Simulation summary

Q: What does r2SCAN give for a neutral La vacancy (VLa) (next to 3 As, 2 Bi and 1 Sb) in La4As2SbBi (P2/m) (32-atom host supercell)?
A: The near-Fermi-level density of states (DOS, window half-width ≈ 0.4 eV) is 0.373 states/eV per atom.

Q: What does r²SCAN+D3(BJ) give for a substitutional Ge impurity at the Ga site (GeGa) in GaPtMg2O6 (R3) (1 of 4 replaced)?
A: The near-Fermi-level density of states (DOS, window half-width ≈ 0.4 eV) is 0.388 states/eV per atom.